First-principles data

crystal  space group  case  theory  remark  result
the reaction Si3H8* → SiH3SiHSiH3* + H* on Co/Si-terminated CoSi(100) precovered with 3.2 Me-amd per nm²  -  1.56 nm² cell, Me-amd: N,N'-dimethylacetamidinate  rev-vdW-DF2  this method missed its lab check on clean surfaces' barriers; the layer rearranges into a lower form than its reference; the layer has a lower arrangement that the search missed; the barrier may be far too high, as the path may not begin at the reactant's lowest pose  activation energy of the reverse reaction from the separately adsorbed products 0.62 eV
unmodified RuAl (110) surface  -  ordered monolayer of the alkyne C6H10 (R-C≡CH → RCC* + ½ H2, R = butyl)  BEEF-vdW on rev-vdW-DF2 geometries  not checked against measurements; r2SCAN+rVV10's magnetism here may be an artefact; a small difference, which magnifies errors  incremental reaction energy per added molecule (3.19 → 3.99 nm⁻², negative if exothermic) -2.9 eV; incremental reaction energy per added molecule (3.99 → 5.32 nm⁻², negative if exothermic) -1.4 eV
a 4-atom Zn cluster on bare wurtzite ZnO(10-10)  -  lowest flat-lying form  r2SCAN+rVV10  the flat form isn't level  minimum Zn–Zn distance within the cluster 2.48 angstrom; d_min(O_surf) 1.93 angstrom; qB(cluster) 0.99 e; net Hirshfeld spin moment of the cluster 0.0 μ_B; adhesion energy of the cluster to the support, without cluster relaxation energy (positive = attractive) 3.74 eV
baddeleyite-type HfO2  -  pair made of fluorine incorporated on the oxygen sublattice and calcium incorporated on the hafnium sublattice, charge 0, spin 1/2, on the O site with 3 Hf at a mean 2.08 Å, about C1 symmetry, nucleus: Hf with 7 O at 1.98 to 2.30 Å, 2.12 Å from the atom with the most spin  HSE06 hybrid DFT  this charge is never the stable one  atomic spin population (Voronoi partitioning) -0.012 electrons; PAW-sphere s spin population of the atom -0.001 electrons; d-projected spin magnetization within the atom's PAW sphere -0.012 electrons
4H-SiC  P63mc  P on C's site next to a vacancy of C, on the quasi-cubic site of C and the quasi-cubic site of C, net spin 0 μB at charge +3 and 1 μB at charge +2  DD-r2SCAN + one-dimensional multiphonon theory with HSE06 coupling  the pair isn't bound at some charges; the repulsion is overstated; such values missed their lab check badly, and real capture can be far faster  σp (direct multiphonon, 300 K, q = +2) 5.8e-20 cm²
polar Pca2₁ orthorhombic ZrO2  -  (011)-oriented layer strained biaxially by +1%, whole-crystal polarization flip where former spacer layers turn polar and former polar layers turn into spacers  r2SCAN+rVV10  this method missed its lab check; real films switch at far lower fields  Ec,int from the path's maximum slope, forward direction 10.6 MV/cm; Ec,int from the path's maximum slope, backward direction 10.5 MV/cm
Al3Hf  I4/mmm  free-standing 1.99 nm thick (001) film, D022 structure, 9 atomic layers, both faces Al-terminated, 300 K, current along [110]  PBEsol on rescaled r2SCAN geometries  not checked against measurements  ballistic conductance per unit width for a Fermi level shift of -0.2 eV 9.52 G₀/nm; ballistic conductance per unit width for a Fermi level shift of -0.1 eV 9.45 G₀/nm; ballistic conductance per unit width for a Fermi level shift of +0.1 eV 9.52 G₀/nm; ballistic conductance per unit width for a Fermi level shift of +0.2 eV 9.70 G₀/nm
Ti-doped Zn2SnO4 (P4122), 25% Ti_Sn, 3.1×10²¹ cm⁻³  -  periodic charge-neutral doping, pristine r2SCAN lattice constants, SOC not included  HSE06 on r2SCAN geometries  not checked against measurements; other states lie between the host-like edges  calculated occupied–unoccupied gap of the doped cell on the sampled k-grid 3.484 eV
Bi_3/CH3–Si(111) (one CH3 on each top-layer Si atom)  -  most stable cluster geometry obtained, surface reaction not included  rev-vdW-DF2  the same calculation in r2SCAN+rVV10 missed its lab check  energy gain per atom on clustering of isolated adatoms (positive if clustering is favourable) 1.70 eV; adatom detachment energy (one atom, final state an isolated adatom) 2.22 eV; average binding energy per atom of the supported cluster, free-atom reference (positive = bound) 1.86 eV
corundum (Al2O3)  -  pair made of silicon incorporated on the aluminum sublattice and chlorine incorporated on the oxygen sublattice, charge +1, spin 1/2, about C1 symmetry, nucleus: O with 3 Al at 1.80 to 1.94 Å, 2.42 Å from the atom with the most spin  r2SCAN on HSE06 geometries  this charge is never the stable one; in a test radical the isotropic part was over 25% off the all-electron value  isotropic hyperfine parameter a for ¹⁷O -76.5 MHz; A_dip(¹⁷O) (A∥ = A_iso + 2A_dip) -11.0 MHz
amorphous In-Ga-O with In:Ga = 2:1  -  In atom (bonded to 5 O at 2.06 to 2.22 Å), defect-free, melt-quenched sample 5  r2SCAN meta-GGA  such values missed their lab check, which had only other elements; a learned potential made the glass  indium-115 quadrupolar coupling C_Q 161 MHz; quadrupole asymmetry parameter η 0.55
Ti(NMe2)4 adsorbed on fluorinated rutile TiO2(110), with 5.2 terminal F and 5.2 bridging F per nm²  -  non-dissociative adsorption, θ = 0.87 nm⁻²  RPBE-D3//r2SCAN+rVV10  not checked against measurements; the gap nearly closes, so it's sensitive to the cell and method; depends on the slab's thickness; the surface is metastable, as it has a lower form; at best metastable, as a reacted form is lower in r2SCAN+rVV10  Ead (negative values indicate attraction to the surface) -1.58 eV
Al7InN8  Cm  boron incorporated on the nitrogen sublattice, ordered alloy, Wyckoff position 2a, coordinated by 4 Al at an average distance of 1.94 Å  DD-RSH-CAM  an unsure finite-size correction  trap level Et − Ev (+4/+6) 0.87 eV; trap depth Ec − Et (+4/+6) 4.35 eV
interstitial H in amorphous In-Hf-Zn oxide (In:Hf:Zn = 3:1:2)  -  charge 0, with H bonded to Zn at 1.72 Å, In at 2.13 Å, and 2.23 Å from the nearest O  r2SCAN meta-GGA  a learned potential made the glass  net Bader charge of H -0.18 e
cubic diamond (Fd-3m) with 3.12% substitution of C by N (dopant density 5.5×10²¹ cm⁻³)  -  periodically repeated neutral impurity with 3m point symmetry, at the pure host's r2SCAN lattice constants, SOC not included  HSE06 on r2SCAN geometries  not checked against measurements  net magnetic moment per dopant 1 μ_B; local magnetic moment of N 0.18 μ_B; spin moment on the atoms adjacent to N 0.40 μ_B
monoclinic Ga2O3  -  pair made of a vacancy on the oxygen sublattice and zirconium incorporated on the gallium sublattice, Ga site with 6 O neighbours at a mean 2.00 Å and O site with 3 Ga neighbours at a mean 1.87 Å, magnetic moment 0 μ_B at q = +1 and 1 μ_B at q = 0  r2SCAN meta-GGA  the pair isn't bound at some charges; one charge would lose its carrier to a band; this method missed its lab check  trap level Et − Ev (0/+1) 3.12 eV; trap depth Ec − Et (0/+1) -0.10 eV
amorphous In-Ga-O with In:Ga = 1:1  -  In atom (bonded to 5 O; 3.93 Å from the defect) at an O vacancy with one H 4.3 Å away (charge -1; as H on metal; the missing O was bonded to 1 In and 2 Ga; the metals nearest to the vacant site are Ga at 1.6 Å, Ga at 1.7 Å, In at 1.8 Å, Ga at 2.7 Å and Ga at 4.2 Å)  r2SCAN meta-GGA  such values missed their lab check, which had only other elements; a learned potential made the glass; metals trap two of the electrons, and in HSE06 such forms are almost never as stable as charge +1; the sign means little, as η is near 1  indium-115 quadrupolar coupling C_Q 190 MHz; quadrupole asymmetry parameter η 0.90
zinc-blende InP  F-43m  Mo on In's site, net spin 2 μB at charge +1 and 1 μB at charge 0  HSE06 hybrid DFT  -  trap level Et − Ev (0/+1) 1.05 eV; trap depth Ec − Et (0/+1) 0.30 eV
one N atom on free-standing graphene with a V6 pore whose 6 edge carbons are each capped by one H  -  at the transition state for permeation  r2SCAN+rVV10  bonds of the sheet break open  vertical distance from the central plane of the sheet 0.00 angstrom; q_Bader(N) -1.35 e; atomic magnetic moment of N, integrated over the PAW sphere 0.18 μ_B; shortest distance between the guest N and the C atoms of the sheet 1.32 angstrom; maximum displacement d_max of any atom in the sheet 1.58 angstrom; ΔE_def of the membrane 6.53 eV
a-SnO2  -  reaction Sn-O + HBr → Sn-Br + H-O of one molecule with one Sn-O bond, for one 2.17 Å Sn–O linkage taken as typical, its attacked Sn starting with 6 bonds to O and its outgoing O with 3 to Sn at 101° and 106° to the linkage, once the molecule has reacted  r2SCAN+rVV10  a learned potential made the glass; other bonds change too; the molecule falls apart with no barrier  Sn–O distance (attacked atom to leaving atom) 3.12 angstrom; d(Sn–Br) between the attacked atom and the Br from the molecule 2.59 angstrom; distance d(Br–H) between the molecule's Br and the H being transferred 3.34 angstrom; distance between the leaving O and the transferred H 0.99 angstrom
SiO2/4H-SiC structure (polar faces) after nitridation  -  O atom (bonded to 2 Si at 1.59 to 1.70 Å with an angle of 134°; 1.8 Å from the defect's centre; 2.1 Å into the amorphous SiO2 from the interface at the C face (000-1) of 4H-SiC) at an O vacancy (charge +2; 1.5 Å into the amorphous SiO2 from the interface at the C face (000-1) of 4H-SiC) in a stack  HSE06 ΔSCF  atoms' shifts narrowly missed their lab check; one small model of the interface  oxygen 1s binding energy minus its average over the interior of the amorphous SiO2 lacking the defect 1.97 eV
Ir(CH2CHCH2)3* → Ir(CH2CHCH2)2(CH2CCH2)* + H* on Ir(111) precovered with 5.0 CH3C/nm²  -  surface cell area 1.61 nm²  RPBE//rev-vdW-DF2  this method puts whole depositions too far uphill  energy of reaction with all species adsorbed separately -0.12 eV
cubic diamond (C)  -  pair made of substitutional nitrogen and substitutional nitrogen, charge +1, spin 1/2, about D3d symmetry, nucleus: C with 1 N at 1.48 Å and 3 C at 1.53 to 1.55 Å, 1.48 Å from the atom with the most spin, mean of 6 alike  r2SCAN on HSE06 geometries  in a test radical the isotropic part was over 25% off the all-electron value  A_iso(¹³C) -14.5 MHz; ¹³C anisotropic hyperfine parameter b (A∥ = a + 2b) 1.28 MHz
gas-phase dissociation La(NMe2)2(OH) → La(NMe2)(OH) + NMe2  -  -  r2SCAN-D4//ωB97X-D3(BJ)  not checked against measurements  bond dissociation energy D_0 3.09 eV